We ran TASK on a near-interfacial (V_In + H) defect in the a-Al<sub>2</sub>O<sub>3</sub>/bixbyite In<sub>2</sub>O<sub>3</sub>(001) heterostructure (3.7 Å from interface 1, on the bixbyite In<sub>2</sub>O<sub>3</sub> side) (remark: one site in one model; shallow levels aren't counted) and found that its charge state of lowest formation energy with E<sub>F</sub> at the VBM of In<sub>2</sub>O<sub>3</sub> in the bixbyite structure is 2 e and its net charge of the most stable defect state when E<sub>F</sub> coincides with E<sub>C</sub> of bixbyite In<sub>2</sub>O<sub>3</sub> is -2 e.